{"compound": "La2ThI2Br5", "space_group": "I4/mmm", "method": "r2SCAN+U", "bulk elastic modulus [GPa]": 42}
{"compound": "KFePdF6", "space_group": "F-43m", "system": "transition: Curie", "method": "r2SCAN+U linear response, Monte Carlo", "TC (linear response) [K]": 520}
{"compound": "CaMg2Mn6P6", "space_group": "R-3", "method": "r2SCAN+rVV10", "volume [Å³/atom]": 17.9}
{"compound": "K4CdZnS4", "space_group": "I222", "system": "gap: HSE06", "method": "the Bethe-Salpeter equation (on r2SCAN's bands)", "BSE-calculated electron–hole binding energy of the lowest-lying spin-singlet exciton [eV]": 0.372, "E(first bright exciton) − E(S1) [meV]": 0.000}